With r²SCAN with HSE06 band edges, we obtain for a molybdenum substitutional on beryllium (MoBe) in bromellite (BeO) (remark: less sure for a partly filled d or f shell; the host's gap may be too narrow) a transition level above valence band (+1/0) of 5.47 eV, a transition level below conduction band (+1/0) of 4.10 eV, a transition level above valence band (0/-1) of 6.87 eV and a transition level below conduction band (0/-1) of 2.69 eV. Calculations on the aqueous conversion of [Ag(NH2OH)2(H2O)]⁺ (T-shaped, singlet, ligand bound by 2 amine N, protonated at O on N ×2) to [Ag(NH2OH)2]⁺ (linear, singlet, ligand bound by 2 amine N, protonated at O on N ×2) (balanced by liquid water; ligand, in any protonation state: hydroxylamine) with r²SCAN-D4/SMD//B3LYP-D4 with no outer waters (remark: not checked against measurements) yield a standard Gibbs energy change at 25 °C of 3.2 kJ/mol. Calculations on gaseous RhMeF (name: fluoro(methyl)rhodium) with ωB97X-D3(BJ) yield a zero-point energy of 1.008 eV, a lowest harmonic wavenumber of 110 cm-1 and a highest harmonic wavenumber of 3148 cm-1. Calculations on a Ga atom (bonded to 4 O at 1.83 to 1.86 Å) (the higher in coupling of 2 such) in amorphous indium gallium zinc oxide with an atomic ratio of In:Ga:Zn = 1:3:2 (sample 2, generated by quenching, no defect introduced) with r2SCAN (remark: such values missed their lab check; a learned potential made the glass) yield a quadrupole coupling C_Q of ⁷¹Ga of 19.5 MHz and a field-gradient asymmetry η of 0.19. Calculations on Rh(C₂H₄)Cl₂ on the (111) surface of rhodium with rev-vdW-DF2 yield a shortest bond from adsorbate Rh to surface Rh of 2.56 Å, a shortest bond from adsorbate Cl to surface Rh of 2.36 Å, a Rh-C bond length within the adsorbate of 2.19 Å, a C-H bond length within the adsorbate of 1.09 Å, a C-C bond length within the adsorbate of 1.40 Å and a longest Rh-Cl bond length within the adsorbate of 2.39 Å. With scalar-relativistic MP2, we obtain for a free pair of neutral aluminum and barium atoms (energies in the center-of-mass system, collision at zero impact parameter, lowest state found) (remark: not checked against measurements) a distance of closest approach (at 1 eV) of 2.426 Å, a distance of closest approach (at 3 eV) of 2.141 Å, a distance of closest approach (at 10 eV) of 1.775 Å, a distance of closest approach (at 30 eV) of 1.457 Å, a distance of closest approach (at 100 eV) of 1.103 Å and a distance of closest approach (at 300 eV) of 0.803 Å. With binary-encounter-Bethe (BEB) theory on Hartree-Fock orbitals with an ωB97M-V threshold, we obtain for gaseous Bi(OH) (name: hydroxobismuth) (remark: not checked against measurements) a total electron-impact ionization cross section at 50 eV of 6.52 Å², a total electron-impact ionization cross section at 70 eV of 6.57 Å², a total electron-impact ionization cross section at 100 eV of 6.17 Å², a total electron-impact ionization cross section at 200 eV of 4.71 Å², a total electron-impact ionization cross section at 500 eV of 2.70 Å² and a total electron-impact ionization cross section at 1000 eV of 1.62 Å². Calculations on N adatoms on the Ni-terminated (100) surface of δ-Ni₂Si (axes b < a < c) (slab area 1.05 × 10⁻¹⁴ cm² per cell) with rev-vdW-DF2 (remark: not checked against measurements; the surface itself rearranges; may be far too high, as forms that rebuild the surface were set aside) yield a mean formation energy per adsorbate (7.6 per nm², against N2(g)) of 0.36 eV and a mean formation energy per adsorbate (9.6 per nm², against N2(g)) of 0.44 eV. With HSE06, we obtain for calcium- and tantalum-codoped wurtzite GaN, with 16.7% and 8.33% of cation sites occupied, respectively (0 GPa, Ga₃₆Ca₈Ta₄N₄₈ quasirandom supercell, single configuration) (remark: not checked against measurements) a static permittivity perpendicular to c (at fixed strain) of 10.63 and a static permittivity along c (at fixed strain) of 12.30. With r²SCAN-D4//ωB97X-D3(BJ), we obtain for the gas-phase dissociative electron attachment e⁻ + SrMe2 → SrMe + CH3⁻ (remark: not checked against measurements) a thermochemical threshold energy at 0 K of 1.93 eV. Calculations on the gas-phase dissociative ionization e⁻ + SeH(OiPr) → Se(OiPr) + H⁺ + 2 e⁻ with ωB97M-V//ωB97X-D3(BJ) (remark: not checked against measurements) yield a thermochemical threshold energy at 0 K of 16.34 eV. With r²SCAN+rVV10, we obtain for the reaction Mo(PhEt)2 → Mo(PhEt)* + PhEt (Mo(PhEt)2 = bis(ethylbenzene)molybdenum) on a-Si₃N₄ slab terminated by NH₂ (4.3 nm⁻²) and NH (4.3 nm⁻²) (1.16 nm² of surface per supercell) (remark: not checked against measurements; a structure isn't fully relaxed; its edge-sharing tetrahedra may be unusually reactive; one patch of a glass that a learned potential made; the slab has a lower form) a reaction energy (from the separated reactants to the separated products) of 1.03 eV. Calculations on an O atom (bonded to 4 Zn at 1.98 to 2.06 Å) in In-Zn-O in the amorphous phase (In:Zn at. ratio 1:5) (sample 1, generated by quenching, no defect introduced) with HSE06 on r²SCAN geometries (remark: such values missed their lab check; a learned potential made the glass) yield a quadrupole coupling C_Q of ¹⁷O of -2.48 MHz. With ωB97M-V//ωB97X-D3(BJ), we obtain for gaseous Mg(OH)(OMe) (name: hydroxo(methoxo)magnesium) (remark: not checked against measurements) a vertical ionization energy of 9.69 eV, an adiabatic ionization energy of 9.22 eV, an adiabatic electron affinity of 0.23 eV and an anion vertical detachment energy of 0.82 eV. Calculations on the gas-phase reaction CH2CCO → CH2C + CO with CCSD(T)//PBE0-D3(BJ) (remark: not checked against measurements) yield a reaction enthalpy at 298 K of 162.5 kJ/mol. With r²SCAN+rVV10, we obtain for a surface Zn atom (bonded to 4 O; 1.3 Å below the adsorbate-free surface's top heavy atom; one of 2 alike) beside reacted HBr (split into Br (on Zn) and H (on O)) on hydroxylated wurtzite ZnO(0001) (5.6 bridging OH/nm²) (adsorbate coverage of 0.92 per nm²) (remark: the slab has an unscreened polarization field; other products may be lower) a shortest bond length Zn-O of 1.94 Å and a longest bond length Zn-O of 2.09 Å. With r²SCAN ΔSCF on r²SCAN+rVV10 geometries, we obtain for a C atom (in a molecule with no bond to the surface; bonded to 2 H, C and S) of intact adsorbed BuSH on amorphous SiO₂ with 4.1 OH groups/nm² (adsorbate coverage of 0.69 per nm²) (remark: not checked against measurements; one small patch, and a learned potential made the glass; the surface is metastable, as it has a lower form) a core-level C 1s binding-energy shift (relative to C bonded to 2 H, C and S in gaseous BuSH) of 0.02 eV, an initial-state part of the C 1s shift (relative to C bonded to 2 H, C and S in gaseous BuSH) of 0.75 eV and a final-state (screening) part of the C 1s shift (relative to C bonded to 2 H, C and S in gaseous BuSH) of -0.73 eV. Calculations on CH₃C(CH₃)CH₃* → CH₃C(CH₂)CH₃* + H* on Ru(0001) with harmonic transition-state theory on RPBE//rev-vdW-DF2 (remark: the saddle is mainly another motion than the bond's breaking) yield a log10 of the forward rate constant in s⁻¹ (200 °C) of 9.1, a log10 of the forward rate constant in s⁻¹ (300 °C) of 9.8, a log10 of the forward rate constant in s⁻¹ (400 °C) of 10.3 and a log10 of the backward rate constant in s⁻¹ (300 °C, per site at unit coverages) of 3.1. Calculations on the gas-phase dissociative electron attachment e⁻ + TaCl3Br2 → TaCl3Br + Br⁻ with ωB97M-V//ωB97X-D3(BJ) (remark: not checked against measurements) yield a thermochemical threshold energy at 0 K of -0.51 eV. Calculations on the reaction CH3CH* → CH3C* + H* on Sc/Si-terminated ScSi(010) (axes c < a < b) with harmonic transition-state theory on optB88-vdW//rev-vdW-DF2 (remark: the same calculation in rev-vdW-DF2 missed its lab check on barriers) yield a log10 of the forward rate constant in s⁻¹ (200 °C) of 4.9, a log10 of the forward rate constant in s⁻¹ (300 °C) of 6.3, a log10 of the forward rate constant in s⁻¹ (400 °C) of 7.2 and a log10 of the backward rate constant in s⁻¹ (300 °C, per site at unit coverages) of 3.3. Calculations on the removal of one surface atom as GaBr3(g) on hydroxylated β-Ga₂O₃(010) (terminal OH: 5.8 nm⁻², bridging OH: 5.8 nm⁻²) after 8.7 OH → Br substitutions per nm² (periodic surface cell, 1.37 nm² in area) with HSE06//r²SCAN+rVV10 (remark: not checked against measurements; a rebuilt layer, which a real surface needn't reach; an upper bound) yield a removal energy (at the easiest site found, with any ligands taken from the surface) of 0.45 eV. With PBEsol on rescaled r²SCAN geometries, we obtain for a freestanding 0.87-nm-thick (111)-oriented thin film of orthorhombic titanium silicide (TiSi₂) in Fddd (slab of 14 atomic planes at 300 K, two silicon-terminated surfaces, each cut 0.28 Å above the next silicon plane, current flow parallel to [11̄0], indexed with a shortest and c longest) (remark: not checked against measurements; partly reconstructed from the ideal cut) a ballistic conductance per width (Fermi level shifted by -0.2 eV) of 5.61 G₀/nm, a ballistic conductance per width (Fermi level shifted by -0.1 eV) of 5.04 G₀/nm, a ballistic conductance per width (Fermi level shifted by +0.1 eV) of 4.53 G₀/nm and a ballistic conductance per width (Fermi level shifted by +0.2 eV) of 3.81 G₀/nm. Calculations on gaseous ZrF4(NH3) (name: amminetetrafluorozirconium) with ωB97M-V//ωB97X-D3(BJ) (remark: not checked against measurements; the ion is at best metastable; a dipole-bound anion wouldn't show in this basis) yield an adiabatic electron affinity of -0.09 eV. Calculations on an additional Ba atom in carbon-doped oxide (SiCOH) with one methyl per Si atom (in charge state +1, EF = (E_VBM + E_CBM)/2, averaged over the most favourable site per cell) with DD-PBE0 on r²SCAN geometries (remark: not checked against measurements; the glass is a bond-switching model) yield a solution energy (against a free Ba atom) of -2.19 eV.